DFT results

| Crystal | Symmetry | System | measured | Functional | Remark | Surface energy σ [J/m^2] |
|---|---|---|---|---|---|---|
| Pb2SSe | P4/nmm | (100) surface, 6.4 Å film | - | PET-OMat-S (machine-learned potential) | - | 0.42 |
| (001) WGe2 surface | I4/mmm, no. 139 | 8.2 Å film | - | r²SCAN | doubtful: it includes the strain energy of another functional's geometry | 1.62 |
| (010) monoclinic NaOH surface | - | 8.4 Å film | - | r²SCAN | - | 0.52 |
| (110) chalcopyrite MgSiN2 surface | - | 8.1 Å film | - | GGA-PBEsol | - | 2.22 |
| (10-10) AlSc2 surface | P6_3/mmc, no. 194 | 16.8 Å film | - | r²SCAN | - | 1.51 |
| C40 TaSi2 | P6222 | (0001) surface, 8.8 Å film | - | r2SCAN+SOC | doubtful: it includes the strain energy of another functional's geometry | 2.50 |
| (100) IrHfSi2 surface | Pmn2_1, no. 31 | 4.0 Å film | - | SevenNet-0 (machine-learned potential) | - | 1.04 |
| (010) Pd3P surface | Pnma, no. 62 | 3.7 Å film | - | GGA-PBEsol | - | 1.58 |
| (11-20) ZnCdSSe surface | R3m, no. 160 | 6.1 Å film | - | GGA-PBEsol | - | 0.44 |
| HfN | P63/mmc | (10-10) surface, 8.1 Å film | - | SevenNet-0 (machine-learned potential) | - | 1.95 |
| (100) GaMnGe surface | P4/nmm, no. 129 | 9.9 Å film | - | SevenNet-l3i5 (machine-learned potential) | - | 0.76 |
| (11-20) SnCdSb2 surface | R3m, no. 160 | 4.7 Å film | - | PET-OMAD-S (machine-learned potential) | - | 0.35 |
| (11-20) SiC surface | R-3m, no. 166 | 7.7 Å film | SiC (hexagonal, P63mc): mean surface energy 3 J/m² | rev-vdW-DF2 | doubtful: it includes the strain energy of another functional's geometry | 2.75 |
| (100) CuZrSi2 surface | P4/nmm, no. 129 | 7.4 Å film | - | RPBE | doubtful: it includes the strain energy of another functional's geometry | 1.76 |
| (001) Li4PH surface | I4_1/a, no. 88 | 12.1 Å film | - | r²SCAN | - | 0.73 |
| (111) body-centered cubic Au surface | - | 3.7 Å film | Au (Fm-3m): mean surface energy 1.41 J/m² (at melting point, in vacuum, zero creep) | WC | doubtful: it includes the strain energy of another functional's geometry | 1.31 |